According to r2SCAN with spin–orbit coupling, Ba3Si2As4 [C2/c] (remark: The undoped crystal's own electrons and holes change the coefficient by 10 μV/K or more up to 10¹⁹ per cm³ at 900 K, and the second set's often at heavier doping and lower temperature too. Those values hang on the gap, and on giving electrons and holes the same relaxation time. r2SCAN usually makes a gap too narrow. HSE06 gives these bands a gap of 1.32 eV) has a Seebeck coefficient S (undoped, DOS scattering, 600 K) of -851 μV/K and a Seebeck coefficient S (undoped, DOS scattering, 900 K) of -571 μV/K.